Simulation summary

[r2SCAN+rVV10] SiHCl3 adsorbed on Si0.5Ge0.5(100), with OH on each dimer's Si and H on its Ge, on alternate sides of the row, coverage 0.82 per nm², intact (remark: one random arrangement of the alloy; at best metastable, as a reacted form is lower in r2SCAN+rVV10): shortest hydrogen bond (O-H···Cl, from the surface's H to the acceptor) = 2.35 Å, largest change in Si-Cl bond length on adsorption = 0.031 Å, largest change in Si-H bond length on adsorption = -0.003 Å